Relaxed structures from a DFT study of Zr on Al's site next to a vacancy of N in AlN (P63mc)

They can include metastable forms, forms that only their symmetry keeps from distorting, and reference structures, such as a clean host or a free molecule. Many lattices were held, and may come from another functional. Learned potentials proposed many of the starting structures, and made any amorphous part.

A supercell with the defect (79 Al, 79 N and 1 Zr atoms, net moment 2 μB), relaxed in HSE06:
159
Lattice="-12.4285 0 0 6.2142 -5.3817 9.9579 -1.5536 13.4542 0" pbc="T T T"
Al -12.424 1.772 0.002
Al -9.326 1.771 0.002
Al -6.2 1.803 0.007
Al -3.121 1.805 0.006
Al -10.876 4.472 0.002
Al -7.767 4.475 0.003
Al -4.662 4.487 0.003
Al -1.553 4.479 -0.001
Al -9.315 7.158 0.003
Al -6.215 7.168 0
Al -3.113 7.161 0.001
Al -6.214 12.562 0.004
N -7.762 -0.896 1.9
N -4.661 -0.893 1.904
N -1.559 -0.895 1.899
N -9.301 1.808 1.921
N -6.208 1.796 1.906
N -3.113 1.797 1.905
N -0.021 1.81 1.922
N -10.876 4.484 1.902
N -7.765 4.488 1.905
N -4.66 4.487 1.906
N -1.555 4.489 1.898
N -9.319 7.171 1.905
N -6.214 7.174 1.904
N -3.11 7.173 1.903
N 0 7.179 1.896
N -10.872 9.867 1.895
N -7.765 9.865 1.902
N -4.664 9.866 1.901
N -1.557 9.867 1.895
N -10.875 -0.893 1.97
Al -10.875 0.92 2.481
Al -7.76 0.9 2.496
Al -4.66 0.899 2.496
Al -1.561 0.9 2.496
Al -9.319 3.596 2.495
Al -6.213 3.588 2.491
Al -3.105 3.59 2.49
Al -0.005 3.597 2.497
Al -10.877 6.278 2.485
Al -7.765 6.28 2.495
Al -4.662 6.279 2.496
Al -1.553 6.281 2.485
Al -9.32 8.969 2.485
Al -6.214 8.966 2.492
Al -3.109 8.97 2.485
Al 0 8.974 2.485
Al -10.866 11.658 2.501
Al -7.764 11.661 2.491
Al -4.664 11.661 2.49
Al -1.563 11.657 2.501
N -9.315 -1.794 4.397
N -6.212 -1.791 4.388
N -3.109 -1.792 4.388
N -0.007 -1.795 4.396
N -7.765 0.896 4.396
N -4.66 0.898 4.396
N -1.556 0.895 4.396
N 1.552 0.91 4.393
N -9.324 3.593 4.393
N -6.214 3.586 4.389
N -3.103 3.587 4.389
N -0.002 3.595 4.397
N -7.766 6.281 4.403
N -4.662 6.28 4.403
N -1.551 6.28 4.383
N 1.55 6.28 4.384
N -9.323 8.973 4.382
N -6.214 8.962 4.4
N -3.106 8.973 4.382
N 0 8.974 4.386
Al -7.765 -0.897 4.984
Al -4.66 -0.897 4.981
Al -1.556 -0.897 4.984
Al 1.553 -0.891 4.965
Al -9.322 1.795 4.977
Al -6.214 1.792 4.983
Al -3.106 1.793 4.982
Al -0.001 1.797 4.978
Al -7.769 4.478 4.974
Al -4.658 4.476 4.972
Al -1.554 4.488 4.981
Al 1.552 4.488 4.981
Al -9.331 7.181 4.967
Al -6.214 7.172 4.997
Al -3.098 7.182 4.967
Al 0 7.179 4.974
Al -7.771 9.869 4.97
Al -4.658 9.869 4.97
Al -1.554 9.867 4.982
Al 1.554 9.867 4.982
N -6.22 -3.579 6.865
N -3.102 -3.579 6.866
N 0 -3.588 6.879
N 3.108 -3.587 6.879
N -7.767 -0.898 6.884
N -4.66 -0.899 6.881
N -1.554 -0.9 6.883
N 1.553 -0.899 6.872
N -6.213 1.791 6.884
N -3.105 1.787 6.881
N -0.002 1.792 6.88
N 3.106 1.788 6.879
N -7.773 4.466 6.869
N -4.654 4.465 6.867
N -1.554 4.485 6.881
N 1.553 4.485 6.882
N -6.214 7.15 6.933
N -9.341 7.184 6.86
N -3.087 7.184 6.859
N 0 7.179 6.872
Al -7.819 6.256 7.43
Al -4.609 6.255 7.43
Al -6.215 -1.792 7.468
Al -3.106 -1.793 7.469
Al 0.002 -1.795 7.467
Al 3.104 -1.793 7.466
Al -7.769 0.896 7.469
Al -4.659 0.894 7.47
Al -1.551 0.893 7.47
Al 1.552 0.893 7.464
Al -6.213 3.586 7.464
Al -3.1 3.577 7.47
Al 0 3.585 7.469
Al 3.1 3.578 7.468
Al -1.544 6.28 7.466
Al 1.544 6.28 7.466
Al -6.214 8.996 7.467
Al -3.109 8.97 7.473
Al 0 8.972 7.468
Al 3.109 8.971 7.473
N -7.909 6.217 9.316
N -4.519 6.216 9.315
N -1.518 -4.481 9.371
N 1.554 -4.483 9.37
N 4.624 -4.48 9.371
N -6.212 -1.807 9.368
N -3.109 -1.808 9.37
N 0.004 -1.792 9.371
N 3.104 -1.788 9.369
N -4.66 0.888 9.372
N -1.552 0.884 9.371
N 1.55 0.891 9.367
N 4.662 0.893 9.37
N -6.213 3.592 9.366
N -3.092 3.562 9.37
N -0.001 3.577 9.369
N 3.092 3.564 9.369
N -1.524 6.27 9.366
N 1.524 6.271 9.366
Zr -6.214 7.36 9.785
Al -6.213 1.791 9.954
Al -4.638 4.457 9.956
Al -1.547 4.478 9.956
Al 1.547 4.478 9.955
Al 4.638 4.457 9.955
Al -3.051 7.179 9.957
Al 3.051 7.18 9.956

A supercell with the defect (79 Al, 79 N and 1 Zr atoms), relaxed in HSE06:
159
Lattice="-12.4285 0 0 6.2142 -5.3817 9.9579 -1.5536 13.4542 0" pbc="T T T"
Al -6.236 1.793 0.005
Al -3.083 1.795 0.005
Al -10.876 4.498 0.011
Al -7.77 4.48 0.005
Al -4.661 4.473 0
Al -1.549 4.484 0.003
Al -9.315 7.167 0.002
Al -10.86 9.845 0.001
Al -9.276 12.557 0.017
Al -6.214 12.563 0.007
Al -3.152 12.559 0.017
Al -12.339 1.835 0.089
Al -9.412 1.832 0.081
N -7.765 -0.894 1.908
N -4.661 -0.894 1.902
N -1.556 -0.893 1.908
N -6.212 1.79 1.9
N -3.108 1.791 1.901
N -10.877 4.493 1.912
N -7.766 4.493 1.905
N -4.66 4.48 1.902
N -1.555 4.497 1.902
N -9.32 7.177 1.902
N -6.212 7.174 1.9
N -3.11 7.175 1.898
N -0.001 7.186 1.899
N -10.873 9.87 1.893
N -7.765 9.869 1.899
N -4.663 9.869 1.898
N -1.556 9.87 1.891
N -10.875 -0.894 1.954
N -9.284 1.832 1.974
N -0.039 1.836 1.98
Al -10.876 0.91 2.446
Al -7.759 0.901 2.513
Al -4.66 0.9 2.49
Al -1.562 0.901 2.515
Al -9.318 3.612 2.521
Al -6.216 3.584 2.486
Al -3.101 3.587 2.488
Al -0.008 3.616 2.527
Al -10.878 6.288 2.49
Al -7.766 6.283 2.489
Al -4.659 6.275 2.485
Al -1.554 6.287 2.486
Al -9.322 8.974 2.482
Al -6.213 8.967 2.484
Al -3.107 8.972 2.479
Al -0.001 8.981 2.489
Al -10.883 11.665 2.497
Al -7.765 11.663 2.492
Al -4.662 11.663 2.491
Al -1.546 11.665 2.496
N -9.315 -1.798 4.401
N -6.21 -1.789 4.384
N -3.11 -1.789 4.383
N -0.007 -1.799 4.4
N -7.762 0.892 4.408
N -4.66 0.899 4.392
N -1.56 0.891 4.41
N 1.551 0.906 4.389
N -9.327 3.6 4.411
N -6.215 3.582 4.385
N -3.1 3.583 4.387
N -0.001 3.605 4.419
N -7.772 6.277 4.393
N -4.655 6.273 4.39
N -1.551 6.281 4.385
N 1.548 6.284 4.388
N -9.324 8.973 4.377
N -6.213 8.958 4.39
N -3.104 8.971 4.375
N 0 8.977 4.393
Al -7.765 -0.901 4.987
Al -4.66 -0.895 4.979
Al -1.556 -0.902 4.987
Al 1.552 -0.889 4.963
Al -9.328 1.791 4.971
Al -6.213 1.789 4.985
Al -3.107 1.791 4.986
Al 0.003 1.795 4.973
Al -7.767 4.476 4.973
Al -4.657 4.47 4.963
Al -1.557 4.491 4.987
Al 1.552 4.495 4.994
Al -9.331 7.184 4.963
Al -6.213 7.158 4.971
Al -3.098 7.182 4.96
Al -0.002 7.181 4.976
Al -7.771 9.871 4.954
Al -4.655 9.871 4.952
Al -1.557 9.866 4.988
Al 1.557 9.867 4.989
N -6.217 -3.576 6.841
N -3.101 -3.575 6.838
N -0.01 -3.599 6.895
N 3.118 -3.598 6.895
N -7.764 -0.903 6.888
N -4.66 -0.898 6.88
N -1.556 -0.904 6.888
N 1.552 -0.908 6.877
N -6.212 1.787 6.884
N -3.105 1.785 6.885
N -0.001 1.791 6.882
N 3.104 1.783 6.879
N -7.774 4.454 6.867
N -4.651 4.453 6.861
N -1.557 4.487 6.887
N 1.553 4.488 6.892
N -6.214 7.11 6.888
N -9.337 7.182 6.858
N -3.092 7.181 6.856
N 0 7.178 6.876
Al -7.818 6.239 7.407
Al -4.609 6.239 7.405
Al -6.211 8.973 7.398
Al -6.209 -1.799 7.47
Al -3.111 -1.798 7.469
Al -0.002 -1.8 7.469
Al 3.109 -1.798 7.468
Al -7.769 0.892 7.466
Al -4.659 0.893 7.472
Al -1.55 0.89 7.468
Al 1.551 0.887 7.462
Al -6.213 3.58 7.462
Al -3.099 3.573 7.471
Al -0.001 3.584 7.467
Al 3.099 3.57 7.467
Al -1.547 6.283 7.466
Al 1.547 6.284 7.467
Al -3.136 8.969 7.474
Al 0.001 8.969 7.472
Al 3.138 8.97 7.475
N -7.894 6.229 9.313
N -4.535 6.228 9.312
N -1.629 -4.486 9.387
N 1.555 -4.48 9.375
N 4.739 -4.484 9.388
N -6.203 -1.788 9.373
N -3.119 -1.788 9.374
N -0.006 -1.802 9.373
N 3.114 -1.798 9.372
N -4.661 0.904 9.373
N -1.552 0.889 9.371
N 1.55 0.883 9.367
N 4.662 0.896 9.37
N -6.214 3.596 9.362
N -3.096 3.572 9.371
N 0 3.582 9.369
N 3.096 3.569 9.368
N -1.533 6.282 9.367
N 1.534 6.283 9.368
Zr -6.215 7.372 9.671
Al -6.216 1.798 9.956
Al 0.001 1.787 9.954
Al 3.101 1.78 9.955
Al -1.549 4.483 9.955
Al 1.55 4.482 9.953
Al 4.644 4.462 9.956
